Calculated properties

At the hybrid DFT (HSE06) level, rhombohedral cadmium titanium oxide shows a net spin moment of 0.00 μ_B/atom.

At the DFT (r2SCAN) level, monoclinic Ir2Mn [#8] shows a net spin moment of 0.00 μ_B/atom.

At the hybrid DFT (HSE06) level, tetragonal GeIn2MgN4 [#121] shows a net spin moment of 0.00 μ_B/atom.

According to DFT (r2SCAN), orthorhombic PdSr2 [#62] has a net spin moment of 0.00 μ_B/atom.